{"formula": "CsMgRuCl₆", "sg": "P312", "xc": "r²SCAN+rVV10", "chlorine electric field gradient (Vzz) [×10²¹ V/m²]": 14.0, "EFG asymmetry parameter η at the Cl site": 0.62, "unsigned quadrupole coupling constant (QCC) of Cl [MHz]": 27.7, "highest Cl NQR frequency [MHz]": 14.7}
{"formula": "RbLaF₄", "sg": "P4/mmm", "xc": "r²SCAN", "nearest-neighbour La–F distance [Å]": 2.44, "nearest-neighbour Rb–F distance [Å]": 2.82}